First-principles data

Q: What does r²SCAN+rVV10 give for an ultrathin sheet of β-InSe (2 ML)?
A: The ionization energy is 5.96 eV.

Task: estimate the GGA-PBE result for the (010) surface of cotunnite-type CaH2 (space group Pnma) (3.5 Å film).
Answer: ionization energy 5.13 eV

Task: estimate the MS2 result for a thin film exposing the (110) face of InAs (t ≈ 9 Å, outermost As atoms replaced with Sb).
Answer: ionization energy 4.57 eV

Task: estimate the GGA-PBEsol result for the (110) surface of chalcopyrite MgSiN2 (space group I-42d) (9.8 Å film).
Answer: ionization energy 5.36 eV